Task: estimate the HSE06 hybrid DFT result for BaSrTe2 (space group R3m).
Answer: calculated widest gap near the Fermi level 2.514 eV and calculated gap between filled and empty levels 2.514 eV

Task: estimate the GGA-PBEsol result for LaPt4Ga6 (space group P-6m2).
Answer: density of states within about 0.4 eV of the Fermi level 0.383 states/eV per atom

Q: What does DFT-LDA give for the (100) surface of Y3CBi (space group P4/mbm) (thickness t = 6.9 Å)?
A: The work function is 3.0 eV.

Task: estimate the PET-OMat-S (machine-learned potential) result for substitutional nickel on the iron site (Ni_Fe) in Ta2CrFe (space group Fm-3m) (1-in-8 replacement).
Answer: substitution energy 0.3 eV

Q: What does r2SCAN meta-GGA give for ZrNiSi (space group Imm2)?
A: The density of states within about 0.4 eV of the Fermi level is 0.543 states/eV per atom.

Task: estimate the r2SCAN meta-GGA result for a neutral phosphorus vacancy defect (Vac_P) in AsP3 (space group R3) (calculated in a cell of 36 atoms).
Answer: net spin moment of the cell 1 μB and largest spin moment on one atom 0.304 μB

Q: What does HSE06 hybrid DFT give for a neutral gold-on-tin antisite (Au_Sn) (next to 4 Au, 3 Sb and 3 Sn) in Au2InSn2Sb (space group R3m) (24-atom supercell, elemental reference states) (remark: doubtful: it includes the strain energy of another functional's geometry)?
A: The defect formation energy is -0.1 eV.

Q: What does r2SCAN meta-GGA give for a neutral copper vacancy defect (Vac_Cu) (site 1 of 3) in ZrCu7Al5 (space group C2) (calculated in a cell of 26 atoms)?
A: The density of states within about 0.4 eV of the Fermi level is 0.315 states/eV per atom.

Q: What does OFR2 give for substitutional molybdenum on the iridium site (Mo_Ir) in Cu3Au-type NbIr3 (1-in-24 replacement)?
A: The density of states within about 0.4 eV of the Fermi level is 0.481 states/eV per atom.

Task: estimate the GGA-PBEsol result for CdYCu (space group P-62m).
Answer: bulk modulus 83 GPa

Q: What does r2SCAN meta-GGA give for substitutional platinum on the copper site (Pt_Cu) in PdCu2In (space group P4/mmm) (1-in-16 replacement)?
A: The density of states within about 0.4 eV of the Fermi level is 0.344 states/eV per atom.

Task: estimate the r2SCAN meta-GGA result for substitutional indium on the aluminum site (In_Al) in Ba2Pd6AlAs (space group R-3m) (1-in-4 replacement).
Answer: density of states within about 0.4 eV of the Fermi level 0.347 states/eV per atom

Task: estimate the r2SCAN meta-GGA result for Li substituting for Al (6-fold site) in δ-Al3Ni2 (space group P-3m1) (1 in 18).
Answer: substitution energy 1.6 eV

Task: estimate the r2SCAN meta-GGA result for the (001) surface of GdBiO4 (space group P21/c) (thickness t = 3.9 Å).
Answer: ionization energy 6.6 eV

Q: What does r2SCAN meta-GGA give for substitutional tin on the bismuth site (Sn_Bi) in Pd3Bi2MnO8 (space group P-1) (1-in-4 replacement)?
A: The substitution energy is 0.1 eV.

Q: What does PBEsol+D3 give for an ultrathin sheet of SiSbSe3 (space group R-3) (2 layers thick)?
A: The mean electron mass is 0.14 m_e.

Task: estimate the HSE12 result for a neutral nitrogen vacancy defect (Vac_N) (site 3 of 5) in Hf3Zr2N5 (space group Cm) (calculated in a cell of 30 atoms).
Answer: density of states within about 0.4 eV of the Fermi level 0.235 states/eV per atom

Task: estimate the HSE06 hybrid DFT result for substitutional lead on the aluminum site (Pb_Al) (next to 3 C) in Al6C3N2 (space group R-3m) (1-in-18 replacement) (remark: doubtful).
Answer: calculated widest gap near the Fermi level 0.848 eV, net spin moment of the cell 0.500 μB and largest spin moment on one atom 0.010 μB

Q: What does GGA-PBEsol give for Cs2VCl4Br2 (space group I4/mmm)?
A: The bulk modulus is 12 GPa.

Task: estimate the r2SCAN meta-GGA result for a neutral Si-on-Ge antisite (3-fold site) in Pt3Pd3Ge2Si (space group P3) (27-atom cell, from the pure elements) (remark: doubtful: it includes the strain energy of another functional's geometry).
Answer: defect formation energy -0.6 eV

Q: What does rVV10 give for an ultrathin sheet of CaPS3 (space group R-3) (2 layers thick)?
A: The cleavage energy is 0.3 J/m2.

Q: What does HSE06+D3 give for an ultrathin sheet of SbS2 (space group C2/m) (thickness 1 layer)?
A: The mean distance to the nearest neighbour is 2.280 Å, the height between the outermost atoms is 2.413 Å, the lattice constant a is 3.912 Å and the lattice constant b is 13.69 Å.

Q: What does r2SCAN+rVV10 give for Co substituting for Rh (5-fold site) in La2Rh3ZnSi4 (space group P-4m2) (1 in 12)?
A: The substitution energy is 0.9 eV.

Q: What does HSE06 hybrid DFT give for FrAu2As (space group P21/m)?
A: The calculated widest gap near the Fermi level is 1.490 eV and the calculated gap between filled and empty levels is 1.490 eV.

Q: What does PET-OMat-S (machine-learned potential) give for neutral interstitial neon (Ne_i) in RbGaSbH (space group P3m1) (36-atom supercell, elemental reference states)?
A: The defect formation energy is 0.9 eV.

Q: What does PET-OMat-S (machine-learned potential) give for HfTaNb (space group P4/nmm)?
A: The volume is 20 Å³/atom.

Q: What does DFT-LDA give for an ultrathin sheet of CaOBr (space group C2/m) (thickness 1 layer)?
A: The calculated band gap is 2.8 eV.

Task: estimate the r2SCAN meta-GGA result for an ultrathin sheet of WReS3Se.
Answer: density of states within about 0.4 eV of the Fermi level 0.391 states/eV per atom

Q: What does MACE-MPA-0 (machine-learned potential) give for La2AsTe (space group P4/mmm) (remark: without LO-TO splitting)?
A: The top optical phonon is 157 cm-1.

Q: What does BEEF-vdW give for substitutional lanthanum on the calcium site (La_Ca) in CaCo5 (space group P6/mmm) (1-in-6 replacement) (remark: doubtful: it includes the strain energy of another functional's geometry)?
A: The substitution energy is -0.7 eV.

Q: What does HSE06 hybrid DFT give for BaSr2RhO5 (space group Immm)?
A: The density of states within about 0.2 eV of the Fermi level is 0.074 states/eV per atom, the spin polarisation near the Fermi level is -100 % and the largest spin moment on one atom is 0.583 μB.

Task: estimate the HSE06 hybrid DFT result for SrPb2SnTe4 (space group P4/mmm).
Answer: volume 35 Å³/atom